Calculated properties

| formula | symmetry | method | V/N [Å³/atom] |
|---|---|---|---|
| CdPd2Ag | Fm-3m | HSE06 | 17 |